First-principles data

| compound | symmetry | method | result |
|---|---|---|---|
| YRhPtSi2 | I-4m2, tetragonal | DFT-r2SCAN | worst-axis ρ0λ 21.4 ×10⁻¹⁶ Ω m² |
| Zr2CdIn | Cmmm, orthorhombic | DFT-r2SCAN | worst-axis ρ0λ 23.9 ×10⁻¹⁶ Ω m² |
| Cr2Se3 | P-31c, trigonal | DFT-r2SCAN | worst-axis ρ0λ 787 ×10⁻¹⁶ Ω m²; spin polarization of the current 100 % |
| Pd6Pt2Bi | C2/m | DFT-r2SCAN | worst-axis ρ0λ 14.7 ×10⁻¹⁶ Ω m² |
| ScAg2 | Cmcm, orthorhombic | DFT-r2SCAN | worst-axis ρ0λ 21.3 ×10⁻¹⁶ Ω m² |
| Sc2Pt2Ga3Si | Cm, monoclinic | DFT-r2SCAN | worst-axis ρ0λ 39.7 ×10⁻¹⁶ Ω m² |
| Au8In3Ge2 | C2/m, monoclinic | DFT-r2SCAN | worst-axis ρ0λ 19.2 ×10⁻¹⁶ Ω m² |
| MgNi4Sn5 | C2/m, monoclinic | DFT-r2SCAN | worst-axis ρ0λ 20.6 ×10⁻¹⁶ Ω m² |
| MoPd14Cu | P4/mmm, tetragonal | DFT-r2SCAN | worst-axis ρ0λ 16.6 ×10⁻¹⁶ Ω m² |
| AgAu5Sn | C2/c, monoclinic | DFT-r2SCAN | worst-axis ρ0λ 19.1 ×10⁻¹⁶ Ω m² |
| Mn2Co2Ni2InAl | P-4m2, tetragonal | DFT-r2SCAN | worst-axis ρ0λ 14.4 ×10⁻¹⁶ Ω m²; spin polarization of the current 94 % |
| MoOs3 | P63/mmc | DFT-r2SCAN | worst-axis ρ0λ 10.1 ×10⁻¹⁶ Ω m² |
| Cu2InF8 | I422 | DFT-r2SCAN | worst-axis ρ0λ 67.5 ×10⁻¹⁶ Ω m²; spin polarization of the current 100 % |
| LaTa2Ni9 | R-3m, rhombohedral | DFT-r2SCAN | worst-axis ρ0λ 20.0 ×10⁻¹⁶ Ω m² |
| TaRuS4 | Amm2 | r2SCAN+rVV10 | worst-axis ρ0λ 357 ×10⁻¹⁶ Ω m² |
| Ac2H5 | I41/amd, tetragonal | DFT-r2SCAN | worst-axis ρ0λ 56.0 ×10⁻¹⁶ Ω m² |
| Eu2AuGe3 | Fmmm, orthorhombic | DFT-r2SCAN | worst-axis ρ0λ 71.5 ×10⁻¹⁶ Ω m²; spin polarization of the current 21 % |
| Y3ZnSn3 | C2/m, monoclinic | DFT-r2SCAN | worst-axis ρ0λ 55.8 ×10⁻¹⁶ Ω m²; spin polarization of the current 11 % |
| Ti5RuIr4 | P4/mmm, tetragonal | DFT-r2SCAN | worst-axis ρ0λ 15.9 ×10⁻¹⁶ Ω m² |
| Nb2RhIr5 | Pbam, orthorhombic | DFT-r2SCAN | worst-axis ρ0λ 18.0 ×10⁻¹⁶ Ω m² |
| Hf2ZrC2 | R-3m | DFT-r2SCAN | worst-axis ρ0λ 22.6 ×10⁻¹⁶ Ω m² |
| Y2Cu3Ga4Al | P-4m2, tetragonal | DFT-r2SCAN | worst-axis ρ0λ 18.5 ×10⁻¹⁶ Ω m² |
| CeMg2Si2 | P4/mmm | DFT-r2SCAN | worst-axis ρ0λ 56.0 ×10⁻¹⁶ Ω m² |
| Ba3ZnIn3 | C2/m | DFT-r2SCAN | worst-axis ρ0λ 98.8 ×10⁻¹⁶ Ω m² |